DFT results

Formula  System  Theory  Remark  C_Q(¹⁷O) [MHz]
amorphous In-Ga-Zn oxide (In:Ga:Zn = 1:3:6)  O atom (bonded to 2 Ga and 1 Zn; 1.76 Å from the defect) at interstitial H (charge -1; as a hydroxyl; nearest metals Zn at 2.5 Å, Zn at 2.5 Å, Zn at 2.6 Å, Zn at 2.8 Å and Zn at 3.0 Å)  HSE06 on r²SCAN geometries  such values missed their lab check; a learned potential made the glass; it may ionize in a larger cell; metals trap two of the electrons, and in HSE06 such forms are almost never as stable as charge +1  3.66
amorphous InGaZnO4 (cooled at 3 K/ps)  O atom (bonded to 1 Ga and 2 Zn; 2.56 Å from the defect) at interstitial H (charge -1; as H on metal; nearest metals Ga at 1.6 Å, Zn at 1.8 Å, Zn at 2.5 Å, Ga at 2.6 Å and Zn at 2.7 Å)  LAK on r²SCAN geometries  such values missed their lab check; a learned potential made the glass; usually not the lowest form at this charge; the sign means little, as η is near 1  3.19
amorphous mixed oxide of indium, gallium and zinc in the atomic proportions 1:2:1  O atom (bonded to 3 In; to 4 In without the defect; 3.20 Å from the defect) at an O vacancy holding one H (charge +1; as H on metal; the missing O was bonded to 3 In and 1 Ga; nearest metals In at 1.9 Å, In at 2.5 Å, In at 2.6 Å, Ga at 2.7 Å and Zn at 3.0 Å)  HSE06 on r²SCAN geometries  such values missed their lab check; a learned potential made the glass; includes a lasting rearrangement of the glass  3.46
amorphous mixed oxide of indium, gallium and zinc in the atomic proportions 3:1:2  O atom (bonded to 1 In, 1 Ga and 1 Zn; 3.44 Å from the defect) at an O vacancy holding one H (charge -1; as H on metal; the missing O was bonded to 2 In and 2 Zn; nearest metals In at 1.3 Å, In at 1.7 Å, In at 2.8 Å, Zn at 3.8 Å and Ga at 3.8 Å)  HSE06 on r²SCAN geometries  such values missed their lab check; a learned potential made the glass; metals trap two of the electrons, and in HSE06 such forms are almost never as stable as charge +1  6.10